Computed values

[DFT-r2SCAN] LiGaWTeO8 [P2]: G = 75 GPa, Young modulus = 190 GPa
[r2SCAN+rVV10] LaGd3 [P63/mmc]: G = 22 GPa, Young modulus = 54 GPa
[r2SCAN+rVV10] BaMg₄Te₅ [P2₁3, #198]: G = 12 GPa, Young modulus = 32 GPa
[DFT-r2SCAN] CeCmO₄ [I4₁/amd, #141]: G = 68 GPa, Young modulus = 182 GPa
[r2SCAN+rVV10] SrTeSe3 [Pnma]: G = 26 GPa, Young modulus = 66 GPa
[DFT-r2SCAN] V₉Te₈ [P3m1, #156]: G = 37 GPa, Young modulus = 94 GPa
[DFT-r2SCAN] ScTa₄C₄ [I4/m, #87]: G = 171 GPa, Young modulus = 416 GPa
[DFT-r2SCAN] Cr3B2 [Cmmm]: G = 201 GPa, Young modulus = 458 GPa
[r2SCAN+U] Cu₂NiMn₃O₈ [P4₃32, #212]: G = 63 GPa, Young modulus = 169 GPa
[DFT-r2SCAN] ScCo₇Ga₁₆ [I4/mmm, #139]: G = 53 GPa, Young modulus = 135 GPa
[DFT-r2SCAN] C15 YAl₂: G = 68 GPa, Young modulus = 162 GPa
[DFT-r2SCAN] Li₂GeSe₃ [Cmc2₁, #36]: G = 14 GPa, Young modulus = 36 GPa